ferroelectric Pca2_1 ZrO2(111) film sandwiched between Ru(0001) electrodes under short-circuit conditions, 6 cation planes thick, hcp Ru strained to fit the film, abrupt single-domain model, polarization counted from cubic fluorite, with 1/2 F added for each outermost cation at its top interface, polarized away from the top interface by PBEsol with a finer k-mesh on r²SCAN+rVV10 geometries (remark: not checked against measurements; includes any change in the interface's reconstruction) → energy change from the stoichiometric interface (relative to F2 at 0 K, uncorrected) -3.02 eV per F added